Simulation summary

compound & symmetry & experimental value & functional & result \\
\hline
hexagonal KSr2AsCl2 & P-6m2 & - & PBE+D3(BJ) & directionally averaged hole effective mass (harmonic mean) 0.943 m_0; polycrystalline shear modulus in the Voigt-Reuss-Hill approximation 14.15 GPa; E_VRH 36.48 GPa; C11 50.96 GPa; C12 25.15 GPa \\
tetragonal Li3In & I4/mmm & - & PW91 & volume per atom 19 Å3/atom \\
tetragonal HfTaC2 & P4/mmm & Ta0.5Hf0.5C (alloy, rock salt, Fm-3m): density 13.6 g/cm³ (X-ray diffraction) & r²SCAN & unit cell dimension a 3.215 Å; unit-cell parameter c 4.534 Å; theoretical density 13.59 g/cm³; average distance from each atom to its closest neighbor 2.267 Å \\
Sc2Pb & P63/mmc & - & PET-MAD-S 1.6 (machine-learned potential) & formation energy -0.5 eV/atom \\